{"compound": "HgSe₂Zn", "space_group": "Cmmm, no. 65", "method": "PET-MAD-S 1.6 (machine-learned potential)", "Γ-point frequency of the computational cell's topmost phonon branch [1/cm]": 212.1, "HgSe–ZnSe mixing energy (P42/mnm endmembers as reference) [meV/atom]": 16.18}
{"compound": "BrCl₃Cs₂I₂Sn", "space_group": "Fmm2, no. 42", "method": "PBEsol", "Γ-point frequency of the computational cell's topmost phonon branch [1/cm]": 273.4, "Cs₂SnBr₄I₂–Cs₂SnCl₄I₂ mixing energy (I4/mmm endmembers as reference) [meV/atom]": 1.784}
{"compound": "N₃P₃Rb₂", "space_group": "Fmmm, no. 69", "method": "LDA", "remark": "doubtful: it relaxed to a cell whose proportions differ from the given one's by over 8%", "Γ-point frequency of the computational cell's topmost phonon branch [1/cm]": 1387, "RbN₃–RbP₃ mixing energy (I4/mcm endmembers as reference) [meV/atom]": 104.4}
{"compound": "Cd3SeSTe", "space_group": "C2221", "method": "HSE06", "Γ-point frequency of the computational cell's topmost phonon branch [1/cm]": 262.4, "Cd₃Se₂Te–Cd₃S₂Te mixing energy (I4̄m2 endmembers as reference) [meV/atom]": 0.672}